DFT results

When aqueous [Zn(C5H7O2)2(H2O)2] (octahedral, singlet, ligand bound by 4 carbonyl O; ligand, in any protonation state: acetylacetonate) is calculated with ωB97M-V/SMD//B3LYP-D4 with 12 explicit outer waters, the total intrinsic atomic orbital (IAO) charge on the outer waters is -0.11 e.
When S diffusion into the Si-terminated NiSi2(111) surface (2.0 S/nm², most stable surface site → most stable subsurface site within the top 2.58 Å) is calculated with r2SCAN+rVV10 on rescaled rev-vdW-DF2 geometries (remark: not checked against measurements; the saddle leads to a state with a displaced host atom), the zero-point-exclusive overall barrier height is 4.58 eV.